formula & space group & system & method & remark & CBM effective mass [m_0] \\
\hline
cubic carbon dioxide & Pa-3 & under 2 GPa & HSE06+D3 & - & 0.71 \\
monoclinic C$_4$H$_9$Cl$_2$F$_3$O$_3$PSSb & P2$_1$/c & - & r2SCAN+D3(BJ) & - & 2.97 \\
α-beryllium dibromide & - & - & LDA+SOC & - & 0.32 \\
monoclinic FeNb$_2$S$_6$ & Cm & uniaxially strained by -1.6% along [010] & r2SCAN+rVV10 & doubtful & 0.96 \\
β-plumbous oxide & - & - & revTPSS & - & 0.32 \\
tetragonal Ca$_4$Ti$_3$O$_{10}$ & I4/mmm & - & DFT (r2SCAN) & - & 0.64 \\
tetragonal ZnGaAlS$_4$ & I-4 & - & optB88-vdW & - & 0.26 \\
tetragonal ordered CaSn$_{0.5}$Si$_{0.5}$P$_2$ & I-4 & using the Cd$_2$SnSiP$_4$ cell parameters & WC & doubtful & 0.79 \\